Simulation summary

RPBE on rescaled r2SCAN geometries run on Ir in Fm-3m, cleavage through a sheet of P on Ir sites in the (111) plane, 3.91 P per nm² or 1 per 4 primitive cells of the plane, neutral cell, cut between atomic planes 2.22 Å apart (remark: not checked against measurements) finished: W_sep(with P) − W_sep(pure) per P atom for rigid cleavage = -1.19 eV, critical stress σc for rigid cleavage, estimated at the r²SCAN peak-stress opening = 30.5 GPa, relative change in cohesive strength vs. the pure crystal (estimated at the r2SCAN peak-stress separation) = -18.2 %